First-principles data

HfY2GeO7 [Cm, no. 8], +1.6% axial strain in the [010] direction by DFT-PBE → energy difference ΔE with respect to the unstrained lattice 0.763 meV/atom, axial stress under uniaxial loading (tensile positive) 1.000 GPa
TiZr2HfO8 [Pm, no. 6], -3% isotropic strain within the (001) plane by DFT-PBEsol → energy difference ΔE with respect to the unstrained lattice 5.171 meV/atom, mean in-plane stress σ∥ (positive = tensile) -1.148 GPa
K2TaNbO6 [R3m], -1.5% biaxial strain in the (0001) plane by DFT (LDA) → energy difference ΔE with respect to the unstrained lattice 6.348 meV/atom, mean in-plane stress σ∥ (positive = tensile) -5.486 GPa
hcp Cu [P6_3/mmc, no. 194], +3% isotropic strain within the (11-20) plane by GFN1-xTB (tight binding) → energy difference ΔE with respect to the unstrained lattice 7.618 meV/atom, mean in-plane stress σ∥ (positive = tensile) 2.970 GPa
4H-GeC [P6_3mc, no. 186], +1% isotropic strain within the (0001) plane by DFT (LDA) → energy difference ΔE with respect to the unstrained lattice 3.689 meV/atom, mean in-plane stress σ∥ (positive = tensile) 5.073 GPa
CdCa5O6 [Cm, no. 8], +1.5% axial strain in the [100] direction by DFT-PBEsol → energy difference ΔE with respect to the unstrained lattice 1.339 meV/atom, axial stress under uniaxial loading (tensile positive) 1.837 GPa
HFeO2 [Pmn21], +4.5% shear strain between [100] and [001] by MACE-MPA-0 (machine-learned potential) → energy difference ΔE with respect to the unstrained lattice 3.016 meV/atom, shearing stress 2.449 GPa
Bi2SSeTe, nanosheet, both in-plane lattice constants changed by +1.5% by PBE+D3(BJ) → energy difference ΔE with respect to the unstrained lattice 3.314 meV/atom, mean in-plane stress (σxx + σyy)/2 (negative in compression) 1.156 N/m